Simulation summary

Task: estimate the r2SCAN-L result for the point defect Cu_Au (q = 0) in Cu4AuZr (space group F-43m) (24-atom supercell, elemental reference states) (remark: doubtful: it includes the strain energy of another functional's geometry).
Answer: formation energy E_f 0.73 eV